Computed values

[PBEsol] Fe3LaB4O12 in R32, sulfur substituting for oxygen (S_O) (site 3 of 3), x_S = 4.17% (remark: not the ground state): theoretical E_gap (HOMO-LUMO) = 0.184 eV
[HISS] Mn3Si2Te6 in P-31c, neutral Te-on-Si antisite, 44-atom cell (remark: not the ground state): theoretical E_gap (HOMO-LUMO) = 0.043 eV, net magnetic moment of the simulation cell (spin only) = 60 μ_B, largest on-site spin moment = 4.738 μ_B
[r2SCAN50] CoK5SeO2 in P4/mmm: theoretical E_gap (HOMO-LUMO) = 4.005 eV, largest on-site spin moment = 2.070 μ_B
[HSE06] Pb4AsSbBr2 in P2/m: theoretical E_gap (HOMO-LUMO) = 0.000 eV
[PBEsol+D3(BJ)] Ga3As2Sb in P31m: theoretical E_gap (HOMO-LUMO) = 0.000 eV
[HSE06] TaNb5P6 in C2: theoretical E_gap (HOMO-LUMO) = 0.044 eV
[r2SCAN] ordered In0.4Ga0.6Sb in F222, cadmium substituting for gallium (Cd_Ga) (site 2 of 2), 1 in every 9 substituted: theoretical E_gap (HOMO-LUMO) = 0.000 eV
[GW (G₀W₀@r2SCAN)] LiNbO3-type ZnGeO3 in R3c, Re substituting for Ge, 1 in 8: theoretical E_gap (HOMO-LUMO) = 2.105 eV
[r2SCAN+D3(BJ)] ordered Sn0.3125Ge0.6875 in Pm, indium substituting for tin (In_Sn) (site 5 of 5), 1 in every 10 substituted: theoretical E_gap (HOMO-LUMO) = 0.000 eV
[PBEsol] BiGaZn in F-43m, neutral hydrogen interstitial (H_i), supercell size: 24 atoms: theoretical E_gap (HOMO-LUMO) = 0.000 eV
[r2SCAN+rVV10] WMoS3Se in Imm2, Fe substituting for Mo (site 1 of 2), 1 in 4: theoretical E_gap (HOMO-LUMO) = 0.000 eV
[HSE06] MoWZrS6, neutral sulfur vacancy (V_S) (next to 2 Mo and 1 W) in a sheet, supercell size: 27 atoms: theoretical E_gap (HOMO-LUMO) = 0.495 eV
[LDA] cadmium diarsenide (CdAs2) in I4122, copper substituting for cadmium (Cu_Cd), 1 in every 8 substituted: theoretical E_gap (HOMO-LUMO) = 0.000 eV, theoretical maximum gap around the Fermi energy = 0.362 eV; vs experiment: undoped CdAs2 (I4122): band gap = 1.0 eV (298 K)
[r2SCAN] AlScY6N8 in R-3m, neutral yttrium vacancy (V_Y) (site 3 of 3), supercell size: 48 atoms (remark: doubtful: the moment doesn't fit the electron count, so bands are partly filled on this k-mesh): theoretical E_gap (HOMO-LUMO) = 0.000 eV
[rVV10] Ga4In4Se7Te in P1: theoretical E_gap (HOMO-LUMO) = 0.030 eV
[PBEsol] In2Ag2STe3 in C2, phosphorus substituting for sulfur (P_S), 1 in every 4 substituted: theoretical E_gap (HOMO-LUMO) = 0.000 eV
[PBEsol] HfSi2C3 in Imm2, lutetium substituting for hafnium (Lu_Hf), 1 in every 9 substituted (remark: doubtful: the moment doesn't fit the electron count, so bands are partly filled on this k-mesh): theoretical E_gap (HOMO-LUMO) = 0.000 eV
[PBEsol] AlSc4Y3N8 in P2, neutral scandium antisite on the yttrium site (Sc_Y) (site 3 of 3), supercell size: 32 atoms: theoretical E_gap (HOMO-LUMO) = 0.173 eV
[LDA] Sb2SeTe2 in Pnma, neutral antimony vacancy (V_Sb) (2-fold site), supercell size: 40 atoms: theoretical E_gap (HOMO-LUMO) = 0.000 eV
[r2SCAN] hexagonal WO3 in P6/mmm, Cu substituting for W, 1 in 6: theoretical E_gap (HOMO-LUMO) = 0.000 eV
[r2SCAN] YSc3In2N6 in P3m1, neutral F interstitial, 48-atom cell: theoretical E_gap (HOMO-LUMO) = 0.000 eV
[HISS] CrCa2PO7 in Cm, neutral fluorine interstitial (F_i), supercell size: 33 atoms: theoretical E_gap (HOMO-LUMO) = 2.102 eV, net magnetic moment of the simulation cell (spin only) = 2 μ_B, largest on-site spin moment = 0.855 μ_B
[HSE06] Sn2CuAs3 in Cc, sulfur substituting for arsenic (S_As) (site 2 of 3), 1 in every 18 substituted: theoretical E_gap (HOMO-LUMO) = 0.000 eV
[DD-r2SCANH] Li2PbGeCl6 in R3, neutral Ge-on-Cl antisite (site 2 of 2), 40-atom cell: theoretical E_gap (HOMO-LUMO) = 2.977 eV, net magnetic moment of the simulation cell (spin only) = 1 μ_B, largest on-site spin moment = 0.321 μ_B
[rVV10] PtSn4S8Se2 in P3m1, bismuth substituting for selenium (Bi_Se) (next to 3 Pt), 1 in every 6 substituted: theoretical E_gap (HOMO-LUMO) = 0.000 eV
[r2SCAN-L] ordered In0.75Ga0.25As in Amm2: theoretical E_gap (HOMO-LUMO) = 0.029 eV
[HSE06+D3(BJ)] Ca2HgBr6 in C2/m, neutral Hg interstitial, 27-atom cell: theoretical E_gap (HOMO-LUMO) = 1.816 eV
[r2SCANh] cinnabar-phase cadmium(II) telluride, molybdenum substituting for cadmium (Mo_Cd), 1 in every 12 substituted: theoretical E_gap (HOMO-LUMO) = 0.455 eV, net magnetic moment of the simulation cell (spin only) = 2 μ_B, largest on-site spin moment = 1.892 μ_B
[LDA] ZnHg2SeTe2 in P3m1, neutral mercury vacancy (V_Hg) (next to 1 Se and 3 Te), supercell size: 24 atoms: theoretical E_gap (HOMO-LUMO) = 0.000 eV
[HSE06] AlAgMg2Te4 in I-42m, titanium substituting for aluminum (Ti_Al), 1 in every 5 substituted: theoretical E_gap (HOMO-LUMO) = 2.260 eV, net magnetic moment of the simulation cell (spin only) = 1 μ_B, largest on-site spin moment = 0.976 μ_B
[HSE06] ordered inverse spinel dizinc titanate, tellurium substituting for zinc (Te_Zn) (6-fold site), 1 in every 8 substituted: theoretical E_gap (HOMO-LUMO) = 1.381 eV, net magnetic moment of the simulation cell (spin only) = 2 μ_B, largest on-site spin moment = 0.737 μ_B
[LDA] Cd8S6SeTe in R3m: theoretical E_gap (HOMO-LUMO) = 0.000 eV